According to r2SCAN, K2CaSn2S4 [C2/m] has a bulk modulus B<sub>0</sub> of 19 GPa.
At the HSE06+BSE level, CaMg<sub>2</sub>CdO<sub>4</sub> [Cmmm] shows a RI at 589 nm (incl. excitons) of 2.029.
At the MACE-MPA-0 (machine-learned potential) level, ordered ZnSe<sub>0.5</sub>Te<sub>0.5</sub> [P3m1] shows a polycrystalline shear modulus in the Voigt-Reuss-Hill approximation of 20.91 GPa, a Young's modulus (Voigt–Reuss–Hill average) of 54.81 GPa, a c<sub>11</sub> of 77.55 GPa, a c<sub>12</sub> of 38.41 GPa, a c<sub>13</sub> of 26.90 GPa and a c<sub>33</sub> of 94.26 GPa.
At the HSE06 level, TiPdSi [P-6m2] shows a calculated band-gap energy of 0.00 eV.